Calculated properties

According to LAK, CaCu5-type LaCu5 in P6/mmm has a DOS within ~0.2 eV of E_F of 0.638 states/eV per atom.